{"formula": "B diffusion via the O–Si⁴⁺–O path at the SiO2/Si(111) interface (model A, around site 4, ∠Si–O–Si = 124° and 127°)", "xc": "PET-MAD (a learned potential)", "formation energy E_f relative to the atom in bulk crystalline Si [eV]": 2.29, "final-state energy relative to the initial state of the hop [eV]": 0.368}
{"formula": "As migration along the O-Si⁴⁺-O path at the Si(111)/SiO2 interface (model D, around site 24, Si-O-Si angles 145° and 134°)", "xc": "HSE06 (CP2K, on relaxed structures)", "formation energy E_f relative to the atom in bulk crystalline Si [eV]": 3.14, "final-state energy relative to the initial state of the hop [eV]": 1.06}
{"formula": "Si jump along O–Si(IV)–O around site 13 (120° and 151° Si–O–Si angles) in a-SiO2 containing a V_O defect", "xc": "PET-MAD (a learned potential)", "formation energy E_f relative to the atom in bulk crystalline Si [eV]": 4.49, "final-state energy relative to the initial state of the hop [eV]": -0.428, "migration energy barrier [eV]": 1.11}
{"formula": "Pt diffusion via the O–Si⁴⁺–O path at the SiO2/Si(001) interface (model A, around site 15, ∠Si–O–Si = 140° and 139°)", "xc": "HSE06 (CP2K, on relaxed structures)", "formation energy E_f relative to the atom in bulk crystalline Si [eV]": 2.82, "migration energy barrier [eV]": 1.88}
{"formula": "N migrating via a 119° Si⁴⁺-O-Si⁴⁺ linkage (across linkage 1) in model A of the amorphous SiO2 network", "xc": "HSE", "formation energy E_f relative to the atom in bulk crystalline Si [eV]": 2.76, "final-state energy relative to the initial state of the hop [eV]": 0.0527, "migration energy barrier [eV]": 0.836}
{"formula": "P hopping along Si¹⁺-Si³⁺-O at a thick Si(001)/SiO2 interface, model C (entry 16: Si-Si 2.36 Å, Si-O-Si 139°)", "xc": "HSE", "formation energy E_f relative to the atom in bulk crystalline Si [eV]": 2.06, "final-state energy relative to the initial state of the hop [eV]": 1.81}
{"formula": "bismuth jump along the 152° Si²⁺–O–Si³⁺ linkage (no. 24) in SiO2/Si(001) interface model B", "xc": "PET-MAD (a learned potential)", "formation energy E_f relative to the atom in bulk crystalline Si [eV]": 2.68, "migration energy barrier [eV]": 0.732}
{"formula": "elementary Si diffusion step via C-O-Si(4+) in Si(001)/SiO2 interface structure A with substitutional C at the Si(2+) position (crossing 6, 136° Si-O-Si angle)", "xc": "PET-MAD (a learned potential)", "formation energy E_f relative to the atom in bulk crystalline Si [eV]": -0.138, "final-state energy relative to the initial state of the hop [eV]": 1.87}
{"formula": "P hopping along Ge(for Si²⁺)-O-Si³⁺ at a Si(001)/SiO2 interface, model B (across 19: Si-O-Si 148°) at -1.2% strain", "xc": "PET-MAD (a learned potential)", "formation energy E_f relative to the atom in bulk crystalline Si [eV]": 4.08, "final-state energy relative to the initial state of the hop [eV]": 1.29}
{"formula": "Pb hopping along Si⁰-Si³⁺-O at a rough Si(001)/SiO2 interface (entry 25: Si-Si 2.37 Å, Si-O-Si 141°)", "xc": "PET-MAD (a learned potential)", "formation energy E_f relative to the atom in bulk crystalline Si [eV]": 2.58, "final-state energy relative to the initial state of the hop [eV]": 0.936}
{"formula": "O hopping along Si⁰-Si²⁺-NH(for O) at a Si(111)/SiO2 interface, model A (entry 71: Si-Si 2.41 Å, Si-O-Si 148°) at -3.0% strain", "xc": "r2SCAN (CP2K, on a learned potential's structure, mesh: 2)", "formation energy E_f relative to the atom in bulk crystalline Si [eV]": -1.14, "final-state energy relative to the initial state of the hop [eV]": 3.87}
{"formula": "C hopping along Si⁰-Ge(for Si¹⁺)-O at a Si(110)/SiO2 interface, model C (entry 47: Si-Si 2.35 Å, Si-O-Si 141°) at -2.0% strain", "xc": "PET-MAD (a learned potential)", "formation energy E_f relative to the atom in bulk crystalline Si [eV]": 1.27, "final-state energy relative to the initial state of the hop [eV]": 1.96}
{"formula": "Ge migration along the O-Si⁴⁺-O path at the Si(110)/SiO2 interface (model D, around site 12, Si-O-Si angles 128° and 127°)", "xc": "r2SCAN (CP2K, relaxed)", "formation energy E_f relative to the atom in bulk crystalline Si [eV]": 3.88, "final-state energy relative to the initial state of the hop [eV]": 0.758}
{"formula": "Te diffusion via the O–Si⁴⁺–O path at the SiO2/Si(001) interface (model A, around site 16, ∠Si–O–Si = 140° and 162°)", "xc": "PET-MAD (a learned potential)", "formation energy E_f relative to the atom in bulk crystalline Si [eV]": 0.923, "migration energy barrier [eV]": 1.74}
{"formula": "potassium migration step along an O-Si⁴⁺-O unit with 115° and 123° Si-O-Si bridges in the amorphous SiO2 network (structure D, around site 16)", "xc": "PET-MAD (a learned potential)", "formation energy E_f relative to the atom in bulk crystalline Si [eV]": -7.89, "final-state energy relative to the initial state of the hop [eV]": 0.0235}
{"formula": "As migration along the Si⁰-C-O path with C replacing Si²⁺ at the Si(001)/SiO2 interface (model A, entry 32, Si-Si bond length 2.36 Å, Si-O-Si bond angle 142°)", "xc": "PET-MAD (a learned potential)", "formation energy E_f relative to the atom in bulk crystalline Si [eV]": 2.71, "final-state energy relative to the initial state of the hop [eV]": -1.63}
{"formula": "F hopping along O-Si⁴⁺-O in amorphous SiO2, model D (around 18: Si-O-Si 116° and 148°)", "xc": "PET-MAD (a learned potential)", "formation energy E_f relative to the atom in bulk crystalline Si [eV]": 1.12, "migration energy barrier [eV]": 1.24}
{"formula": "sulfur moving along the O–Si(IV)–CH2 path in the amorphous SiO2 network (CH2 replacing oxygen, model E, around 101, 136° and 126° Si–O–Si angles)", "xc": "PET-MAD (a learned potential)", "formation energy E_f relative to the atom in bulk crystalline Si [eV]": 1.75, "migration energy barrier [eV]": 2.28}
{"formula": "Ba hopping along Al(for Si⁴⁺)-O-Si⁴⁺ in amorphous SiO2, model A (across 1: Si-O-Si 119°)", "xc": "PET-MAD (a learned potential)", "formation energy E_f relative to the atom in bulk crystalline Si [eV]": -10.3, "final-state energy relative to the initial state of the hop [eV]": 0.0464}
{"formula": "gallium hopping along O-Si⁴⁺-O at the -1.2%-strained Si(110)/SiO2 interface (model A, around site 14, Si-O-Si bond angles of 131° and 157°)", "xc": "PET-MAD (a learned potential)", "formation energy E_f relative to the atom in bulk crystalline Si [eV]": 3.83, "final-state energy relative to the initial state of the hop [eV]": -3.19}
{"formula": "lead hop from Si(II) to Si(IV) across bridge 26 (Si–O–Si angle 159°), with sulfur replacing the bridging oxygen, at a rough interface between (001) silicon and SiO2", "xc": "r2SCAN (VASP, relaxed)", "formation energy E_f relative to the atom in bulk crystalline Si [eV]": 0.75, "final-state energy relative to the initial state of the hop [eV]": 0.153}
{"formula": "Pb hopping along O-Ge(for Si⁴⁺)-O at a Si(001)/SiO2 interface, model A (around 5: Si-O-Si 131° and 146°) at +4.2% strain", "xc": "HSE06 (VASP, on a learned potential's structure)", "formation energy E_f relative to the atom in bulk crystalline Si [eV]": 1.16, "final-state energy relative to the initial state of the hop [eV]": 0.141}
{"formula": "O–Si(IV)–O jump of aluminum around site 27 in model B of amorphous SiO2 (∠Si–O–Si = 128° and 129°)", "xc": "PET-MAD (a learned potential)", "formation energy E_f relative to the atom in bulk crystalline Si [eV]": 2.17, "final-state energy relative to the initial state of the hop [eV]": 0.307}
{"formula": "C hopping along C(for Si²⁺)-O-Si²⁺ at a Si(001)/SiO2 interface, model A (across 7: Si-O-Si 138°)", "xc": "PET-MAD (a learned potential)", "formation energy E_f relative to the atom in bulk crystalline Si [eV]": 0.495, "final-state energy relative to the initial state of the hop [eV]": 1.58}